Calculated properties

gaseous PbOCl (name: chlorooxolead) was studied in G0W0@ωB97X-D3(BJ)//ωB97X-D3(BJ) (remark: not checked against measurements), where its E_B of occupied level 7 (numbered from the HOMO, degenerate levels grouped) equals 11.9 eV, its E_B of occupied level 8 (numbered from the HOMO, degenerate levels grouped) equals 12.0 eV, its E_B of occupied level 9 (numbered from the HOMO, degenerate levels grouped) equals 12.4 eV, its E_B of occupied level 10 (numbered from the HOMO, degenerate levels grouped) equals 13.8 eV, its E_B of occupied level 11 (numbered from the HOMO, degenerate levels grouped) equals 16.7 eV and its E_B of occupied level 12 (numbered from the HOMO, degenerate levels grouped) equals 24.1 eV.
gaseous Ga(vinyl)3 (name: trivinylgallium) was studied in G0W0@ωB97X-D3(BJ)//ωB97X-D3(BJ) (remark: not checked against measurements), where its E_B of occupied level 8 (numbered from the HOMO, degenerate levels grouped) equals 15.9 eV, its E_B of occupied level 9 (numbered from the HOMO, degenerate levels grouped) equals 18.7 eV, its E_B of occupied level 10 (numbered from the HOMO, degenerate levels grouped) equals 18.8 eV, its E_B of occupied level 11 (numbered from the HOMO, degenerate levels grouped) equals 23.9 eV, its E_B of occupied level 12 (numbered from the HOMO, degenerate levels grouped) equals 25.4 eV and its E_B of occupied level 13 (numbered from the HOMO, degenerate levels grouped) equals 25.5 eV.
Within DFT (r2SCAN), hydrogen interstitial (H_i) in a-In-Sn-Zn-O with In:Sn:Zn = 3:1:2 (q = -1, O–H group with O–In = 2.16, 2.17, 2.28 Å and H···O = 1.29 Å to the next O) (remark: a learned potential made the glass; this method's wavenumbers just missed their lab check) is found to have a ν_O-H (harmonic) of 1976 cm-1, an oxygen–hydrogen bond length of 1.059 Å and a Bader net charge on hydrogen of 0.63 e.
A Ga atom (bonded to 4 O; to 5 O without the defect; 2.37 Å from the defect) at an O vacancy holding one H (charge +1; as H on metal; the missing O was bonded to 2 In and 2 Ga; nearest metals Ga at 1.9 Å, Ga at 2.4 Å, In at 2.4 Å, In at 2.8 Å and In at 3.4 Å) in amorphous In-Ga-Zn-O (In:Ga:Zn = 2:3:1) was studied in HSE06 on r2SCAN geometries (remark: such values missed their lab check; a learned potential made the glass), where its nuclear quadrupole coupling constant C_Q of ⁷¹Ga equals 15.5 MHz.
F_O in amorphous In-Ga-Zn-O (In:Ga:Zn = 1:1:2) (originally four-coordinate O site, 2.04 Å to In, 2.07 Å to Zn, 2.10 Å to Zn, 2.17 Å to In) was studied in DFT (r2SCAN) (remark: a learned potential made the glass; not checked against measurements; one site in one model), where its Fermi level, counted upwards from the conduction band minimum, at which the ion takes two electrons and parts into a neutral O vacancy and a distant ion (charge +1) equals 0.40 eV.
Within DFT (r2SCAN), Cd_i diffusion in nickel disilicide (NiSi2) in Fm-3m, #225 is found to have a Q_Bader(Cd), lowest-energy state of 0.28 e, a μ(Cd) in the lowest-energy state of 0 Bohr magnetons, a relaxation volume in the lowest-energy state of 24.9 Å3, a shortest Cd-Ni distance in the lowest-energy state of 2.53 Å and a shortest Cd-Si distance in the lowest-energy state of 2.63 Å.
rutile TiO2 with 1 La for Ti and 1 Sb for Ti in 16 formula units (lowest arrangement found, stress-free, space group P1, the ideal rutile cell's axes a ≤ b, single domain at 0 K and fixed strain) was studied in r2SCAN+rVV10 with PBEsol's Born charges and ε∞ (remark: this method missed its lab check; the rutile cell is partly reconstructed; the rutile cell can't hold a distortion that may lower it; functionals disagree over twofold along one direction; the cell is polar, so this may be a frozen ferroelectric's response; undoped rutile TiO2 comes out much too soft), where its Tr(ε_static)/3 equals 114, its static dielectric tensor component ε_aa equals 96.5, its static dielectric tensor component ε_bb equals 100 and its static ε_r along c equals 146.
Fe ad-cluster of 6 atoms on Rh(111) (lowest-energy 2D structure, lying flat) was studied in DFT-PBEsol, where its smallest Fe-Fe separation within the cluster equals 2.44 Å, its shortest bond length to surface Rh equals 2.39 Å, its cluster net charge from Bader analysis equals 1.72 e, its cluster-projected net spin moment, Hirshfeld scheme equals 18.6 Bohr magnetons and its cluster adhesion energy referenced to the unrelaxed gas-phase cluster in its supported shape (positive means bound) equals 16.73 eV.
an additional O atom in a-Ni50Ta50 (averaged over cells) was studied in DFT (r2SCAN) (remark: not checked against measurements; the glass itself settled at a site, which makes this unsure; a most stable site has a host atom moved to another place, and a lower one may have been missed; a learned potential made the glass), where its zero-point correction to the solution energy at the most stable site (from triplet O2 gas) equals 0.03 eV and its zero-point energy correction to the activation energy for diffusion equals -0.02 eV.
gaseous Ge(O)H (name: hydridooxogermanium) was studied in binary-encounter-Bethe (BEB) theory on G0W0 levels//ωB97X-D3(BJ) (remark: this method missed its lab check), where its maximum total electron-impact ionization cross section equals 5.63 Å².
a wurtzite Al0.67Sc0.33N(0001) capacitor with short-circuited Pt(111) electrodes (8 cation planes, zigzag-chain alloy, strained fcc platinum electrodes, atomically sharp interfaces, single domain, Nb interlayer substituting the first metal plane of the top electrode, polarization pointing toward the top electrode) was studied in LDA on r2SCAN+rVV10 geometries (remark: not checked against measurements; an electrode reconstructed), where its modification-induced shift of the top electron barrier height relative to the unmodified interface equals -0.50 eV.
A C atom (bonded to 2 H, C and Zn) of intact adsorbed ZnEt2 on amorphous HfO2 with 6.7 F atoms/nm² (coverage 0.84 × 10¹⁴ cm⁻²) was studied in r2SCAN+rVV10 (remark: one small patch, and a learned potential made the glass; the surface is metastable, as it has a lower form; a bond of the surface opens), where its C–H bond length equals 1.10 Å, its C-C bond distance equals 1.53 Å, its C–Zn bond length equals 1.95 Å and its height z (z = 0 at the top heavy atom of the adsorbate-free surface) equals -0.7 Å.
vacant O site near the junction of GeO2 with the (111) surface of Ge (2.3 Å deep in the a-GeO2 layer measured from interface 1, bonded to 2 Ge) was studied in DFT (r2SCAN) (remark: one site in one model; the same calculation in HSE06 missed its lab check), where its disproportionation energy U_eff for 2 D^q → D^(q+1) + D^(q−1), q = +1 equals -0.46 eV.
Within ωB97X-D3(BJ), the gas-phase reaction between WOCl4 and HF yielding the addition product W(OH)Cl4F is found to have an entropy change of the reaction at 298 K and 1 bar of -125.2 J/(mol K) and a ZPE contribution to the enthalpy of reaction of 7.0 kJ/mol.
the reaction Ru(chd)(CO)3* → Ru(cyclo[CH2CHCHCHCHCH])(CO)3* + H* on Ru(10-15) precovered with 5.9 O per nm² (1.69 nm² cell, chd: 1,3-cyclohexadiene) was studied in optB88-vdW//rev-vdW-DF2 (remark: the same calculation in rev-vdW-DF2 missed its lab check on clean surfaces' barriers; the layer rearranges into a higher form than its reference, and a lower one may exist; the search may have missed a lower arrangement of the layer; the clean surface was searched harder than the layer; it binds differently on the clean surface), where its change in apparent activation energy relative to the clean surface, both measured from the gas phase equals 1.71 eV.
the C vacancy near the interface of a SiO2 layer on 4H-SiC(11-20) (4H-SiC side of interface 1, depth 0.7 Å, site with 4 Si neighbors) was studied in hybrid DFT (HSE06) (remark: one site in one model; includes a wider rearrangement of the stack; this method missed its lab check), where its vertical -1 → -2 trap level referenced to the VBM of 4H-SiC equals 3.43 eV, its Franck-Condon shift in the final state of the -1 → -2 charge transition equals 0.47 eV, its vertical -2 → -1 trap level referenced to the VBM of 4H-SiC equals 2.31 eV, its Franck-Condon shift in the final state of the -2 → -1 charge transition equals 0.65 eV and its offset ΔQ of the potential energy minima in the configuration coordinate diagram, -1/-2 equals 2.2 amu^½ Å.